Compound; Symmetry; Case; Theory; Result
β-Mn-type Mo₃Al₂C(001) slab; -; film thickness 5.1 Å; r2SCAN; density of states within about 0.2 eV of the Fermi level 0.723 states/eV per atom
Ag-In compound Ag₃In; Pmmn; -; r2SCAN; formation energy -0.05 eV/atom
BaB2SnO6; R-3; Pb substituting for Sn, 1 in 4; r2SCAN; "lattice constant a 5.063 Å; lattice constant c 17.76 Å; mean distance from the doped site to its 6 nearest neighbours 2.155 Å; change in volume per atom 1.611 %"
lanthanum aluminum silicide (La₃Al₃Si); Imm2; (010) face, film thickness 11.0 Å; HSE12+SOC; work function 3.39 eV